| Crystal | System | Method | Bond order (Wiberg) of the In–N linkage to the departing fragment | Partial charge on the central In from IAO population analysis [e] | IAO charge on the leaving N [e] |
|---|---|---|---|---|---|
| second transition state for In–N bond cleavage in InF2(H2O)-NHIn(OH)2(H2O) (InN cluster model) by H3PO4 in aqueous solution | 3 further explicit waters, etchant at 1 mol/L, a path on which the metal first binds the new group; at this point: In-N breaks and H transfer | ωB97M-V/SMD//B3LYP-D4 | 0.10 | 1.64 | -1.01 |
| second transition state for In–N bond cleavage in InF2(H2O)-NHIn(OH)2(H2O) (InN cluster model) by HCl in aqueous solution | 3 further explicit waters, etchant at 1 mol/L, its parts already together, a path on which the metal first binds the new group; at this point: In-N breaks and H transfer | ωB97M-V/SMD//B3LYP-D4 | 0.11 | 1.49 | -1.01 |